A neutral C interstitial in HfRh₆Sb [#123] (cell size N_atoms = 32) was studied in r²SCAN, where its density of states within about 0.4 eV of the Fermi energy equals 0.635 states/eV per atom.

NiHfAs₂(100) [#129] (3.8 Å thick film) was studied in LDA, where its vacuum work function equals 5.40 eV.